Simulation summary

Task: estimate the r²SCAN result for ScTiN₂ (P6₃/mmc, No. 194).
Answer: density 4.84 g/cm³, energy above competing phases 97 meV/atom, cohesive energy 6.54 eV/atom and states at Fermi level 0.28 per eV per atom

Q: What does r2SCAN+rVV10 give for La₃BiO₃ (P4₂/mnm, No. 136)?
A: The volume is 22.4 Å³/atom.